crystal	symmetry	system	method	remark	result
Na₂Li₃RuO₄	C2	-	r2SCAN meta-GGA	-	hole conductivity effective mass (directional harmonic mean) 2.328 m_0; largest single-site spin moment (m_max) 2.247 Bohr magnetons; mixing energy relative to Li₅RuO₄ and Na₅RuO₄ in the C2/m structure 39.57 meV atom⁻¹
L12 YPd₃(111) surface	Pm3̄m	9.4 Å slab	r2SCAN meta-GGA	-	E_surf 1.51 J m⁻²
Fr₃Bi(110) surface	Fm3̄m	9.9 Å slab	r2SCAN meta-GGA	-	E_surf 0.20 J m⁻²
AlSiO₃	P3̄1m	-	DFT-LDA	-	ΔH_f -3.11 eV per atom
MgZr₃C₂	P6₃/mmc	Zrᵢ⁰, 36-atom simulation cell, with respect to the elemental phases	DFT-LDA	doubtful: it includes the strain energy of another functional's geometry	ΔE_f 0.56 eV
Ta₃Nb₃Pt₂	R32	-	GGA-PBEsol	-	K_0 232 GPa
Ca₃Sn	P6₃/m	-	r2SCAN+D3(BJ)-ATM+SOC	-	near-Fermi-level density of states (DOS, window half-width ≈ 0.4 eV) 0.385 states/eV per atom
PdAuO2	P63/mmc	neutral Pd-on-Au antisite, 32-atom cell, from the pure elements	rev-vdW-DF2	doubtful: it includes the strain energy of another functional's geometry	ΔE_f -0.37 eV
Mg₂ScAu₄Al	R3̄m	V_{Al}⁰, 32-atom simulation cell, with respect to the elemental phases	GGA-PBEsol	-	ΔE_f 1.53 eV
SnPb₅S₃Te₂Se	Cm	-	DFT-LDA	-	computed energy gap 0.48 eV
Y₂Pt₆P(101̄1) surface	R3̄m	14.0 Å slab	GGA-PBEsol	-	E_surf 1.54 J m⁻²
Mg₃Zr₄	-	(101) slab, slab thickness ca. 9 Å, Miller indices {771} in the underlying cubic lattice, Li substitution at the outermost Mg positions	GGA-PBEsol	-	near-Fermi-level density of states (DOS, window half-width ≈ 0.2 eV) 1.087 states/eV per atom
LaAgIn₅	P4/mmm	Sr_{La}, substituted fraction x = 1/4	r2SCAN meta-GGA	-	substitutional energy 0.77 eV
Fe₂GeSi(110) surface	P4/mmm	7.9 Å slab	HSE06 hybrid DFT	-	near-Fermi-level density of states (DOS, window half-width ≈ 0.2 eV) 0.309 states/eV per atom
Pd₂As₃N	P2₁	-	HSE06 hybrid DFT	-	near-Fermi-level density of states (DOS, window half-width ≈ 0.4 eV) 0.192 states/eV per atom
Li₂NiO₆I	R3	Co_{Ni}, substituted fraction x = 1/4	r2SCAN meta-GGA	-	unit-cell edge length a 5.019 Å; lattice constant c 13.23 Å; average distance from the dopant site to its 6 nearest neighbors 1.969 Å; change in cell volume per atom 1.610 %
Ti2V4W3	P-3m1	(11-20) surface, 8.7 Å film	r2SCAN meta-GGA	-	vacuum work function 4.75 eV
Ca₆TaO₈	Fm3̄m	-	r2SCAN meta-GGA	-	near-Fermi-level density of states (DOS, window half-width ≈ 0.4 eV) 0.312 states/eV per atom
InAlNSb	P3m1	-	GGA-PBEsol	without LO-TO splitting	highest optical phonon frequency at Γ 661 cm⁻¹
Ti₄IrRh	P4/mmm	Rh_{Ir}⁰, 24 atoms/cell	vdW-DF-cx	-	near-Fermi-level density of states (DOS, window half-width ≈ 0.4 eV) 0.617 states/eV per atom
BaMnP₂S₈	P3̄	-	HSEsol	-	m_e* 1.32 m_0
BaRa₂Al₃Si₃H₃	R3	-	PET-MAD-S 1.6 (machine-learned potential)	-	polycrystalline shear modulus in the Voigt-Reuss-Hill approximation 29.70 GPa; Young's modulus (Voigt–Reuss–Hill average) 73.33 GPa; highest Γ-point phonon frequency of the simulation cell 1293 cm⁻¹; mixing energy relative to RaAlSiH and BaAlSiH in the P3m1 structure -4.982 meV atom⁻¹; polycrystalline Poisson's ratio ν (Hill average) 0.234; v_L (polycrystal) 4.293 km/s
AsSeCl	C2/m	freestanding sheet, 3 layers thick	PET-OMat-S+D3(BJ) (machine-learned potential)	-	cleaving energy 0.28 J m⁻²
CaMg₆Cu₆	C2/m	Zn_{Cu} (site 2 of 2), substituted fraction x = 1/12	MACE-MPA-0 (machine-learned potential)	-	substitutional energy -0.11 eV
FeBi₂F₈(100) surface	C2/m	9.3 Å slab	HISS	-	ionization potential 5.70 eV
rock-salt ScS	Fm-3m	Zn substituting for Sc, 1 in 16	GGA-PBEsol	-	substitutional energy 3.06 eV
MnFeNiGa	F4̄3m	-	PET-OMat-S (machine-learned potential)	-	lowest Γ-point phonon frequency excluding acoustic modes (imaginary reported as negative) 213.0 cm⁻¹
Co₂Ag₃Al₃(010) surface	Cm	4.3 Å slab	r2SCAN meta-GGA	doubtful	E_surf 1.50 J m⁻²
W₂Mo₃S₂Se₈	-	Ta_{W} (next to 6 Se) in a sheet, doped with 25% tantalum	r2SCAN+D3(BJ)-ATM	-	vacuum work function 5.55 eV
Ti₆RuCu₅	Cmm2	-	PET-MAD-S 1.6 (machine-learned potential)	-	ΔH_f -0.16 eV per atom
wolframite-type GaNbO₄	-	-	GGA-PBEsol	doubtful	hole conductivity effective mass (directional harmonic mean) 2.086 m_0
La₂NiAgZn	P2₁/m	-	GGA-PBEsol	-	near-Fermi-level density of states (DOS, window half-width ≈ 0.2 eV) 0.817 states/eV per atom